Simulation summary

When Hf_Ta in a-Cu₅₀Ta₅₀ (site-averaged) is calculated with PBEsol on r2SCAN geometries (remark: the same calculation in r2SCAN missed its lab check; a learned potential made the glass; only 1 site gave a value; sites were chosen for an easy hop of the host's atom), the vacancy-hop activation energy relative to Ta self-diffusion (migration barrier difference minus binding energy) is -1.15 eV.
When P_Ta in a-Ta₄N (site-averaged) is calculated with RPBE on r2SCAN geometries (remark: not checked against measurements; a learned potential made the glass; some hops differ from the host atom's; some hops don't start from their lowest state; some hops end in hardly any well; sites were chosen for an easy hop of the host's atom), the vacancy-hop activation energy relative to Ta self-diffusion (migration barrier difference minus binding energy) is 1.25 eV.